We ran LDA on a sheet of InS and found that its computed minimum direct band gap is 2.063 eV.

We ran PET-MAD-S 1.6 (machine-learned potential) on KAgCrO4 [I-4] (remark: doubtful: it relaxed to a cell whose proportions differ from the given one's by over 8%) and found that its cell volume per atom is 19.7 Å³ per atom.